| Compound | Space group | Theory | Conduction-band effective mass [m_e] |
|---|---|---|---|
| Sb2OSeS | P1 | LDA | 0.11 |
| rhombohedral Pb₂Zn₂S₃Te | R3m | HSE06 | 0.75 |
| BeZn3SSe3 | P3m1 | r²SCAN | 0.18 |
| hexagonal RbAlSi | P-6m2 | GAM | 0.32 |